Formula	Symmetry	Method	Bulk modulus B [GPa]
SnZnS2	P3m1	PET-MAD-S 1.6+D3(BJ) (machine-learned potential)	33
monoclinic FeIr<sub>4</sub>	No. 12	PET-OMat-S (machine-learned potential)	229